Simulation summary

V_O + F near the interface of a-ZrO2 on a-Al2O3, 0.6 Å into the amorphous ZrO2 from interface 1 | HSE06 (remark: one site in one model; shallow levels aren't counted) | most stable charge state over the full E_F range of the a-ZrO2 bandgap 1 e